* freestanding MoS₂ monolayer with adsorbed N₂O, adsorbed without dissociation, 0.72/nm²: ωB97M-V//r2SCAN+rVV10 (remark: not checked against measurements) adsorption energy (negative if bound) -0.20 eV
* POF₃/Rh(111): rev-vdW-DF2 (remark: this method missed its lab check; some starts fell apart, so it may be short-lived) adsorption energy (negative if bound) -0.49 eV, formation energy (against H2O(g), PH3(g), HF(g) and H2(g)) -2.23 eV
* CH₃CH₂CH₃ adsorbate on Mo₅Si₃(110), Si-terminated: RPBE//rev-vdW-DF2 (remark: the same calculation in rev-vdW-DF2 missed its lab check) adsorption energy (negative if bound) 0.17 eV, formation energy (against CH4(g) and H2(g)) 1.77 eV
* atomic O on the H-terminated Ge(110) surface, with every outermost Ge atom capped by one H, 0.74 adsorbates per nm²: HSE06-D3//r2SCAN+rVV10 (remark: not checked against measurements; at best metastable, as a reacted form is lower in r2SCAN+rVV10; a bond of the surface opens) adsorption energy (negative if bound) -4.59 eV, adsorption energy (against half a free O2 molecule) -1.87 eV
* SbCl₃ on the hydroxylated (0001) face of alpha-phase Al₂O₃ bearing 15.3 bridging OH nm⁻², adsorbed without dissociation, 0.73/nm²: rev-vdW-DF2//r2SCAN+rVV10 (remark: not checked against measurements) adsorption energy (negative if bound) -0.93 eV
* MoH2Cp2 adsorbed on Mo(321): optB88-vdW//rev-vdW-DF2 (remark: the same calculation in rev-vdW-DF2 missed its lab check) adsorption energy (negative if bound) -4.32 eV, formation energy (against Mo(s), CH4(g) and H2(g)) 7.46 eV
* HCl(ads) on clean Ta(110), adsorbed without dissociation, 0.81/nm²: r2SCAN+rVV10 (remark: this method missed its lab check; at best metastable, as a reacted form is lower in r2SCAN+rVV10) adsorption energy (negative if bound) -0.35 eV
* Hf(OEt)4 adsorbed on bare W(110), adsorbed without dissociation, 0.67/nm²: r2SCAN+rVV10 (remark: this method missed its lab check; counts from the monomer, though the vapour can be largely dimers) adsorption energy (negative if bound) -4.02 eV
* SiH2(NEt2)2 adsorbed on hydroxylated bixbyite Y2O3(111), with 3.1 bridging OH per nm², adsorbed without dissociation, 0.52/nm²: HSE06-D3//r2SCAN+rVV10 (remark: not checked against measurements) adsorption energy (negative if bound) -2.40 eV
* hexafluoroacetylacetone (enol) adsorbed on Co(0001), with a full layer of H in fcc hollows, adsorbed without dissociation, 1.19/nm²: rev-vdW-DF2 (remark: not checked against measurements) adsorption energy (negative if bound) -0.53 eV
* hexafluoroacetylacetone (enol) adsorbed on Si(100)-(2×1), with one OH and one H on each dimer, and every OH on the same side of the row, adsorbed without dissociation, 0.85/nm²: rev-vdW-DF2//r2SCAN+rVV10 (remark: not checked against measurements; at best metastable, as a reacted form is lower in r2SCAN+rVV10) adsorption energy (negative if bound) -0.58 eV
* Hf(MeCp)2Me(OMe) adsorbed on amorphous SiO2 with 4.1 F per nm², adsorbed without dissociation, 0.69/nm²: rev-vdW-DF2//r2SCAN+rVV10 (remark: not checked against measurements; partly dissociated, with a bond stretched by over 18%; one small patch, and a learned potential made the glass; the surface is metastable, as it has a lower form) adsorption energy (negative if bound) -0.62 eV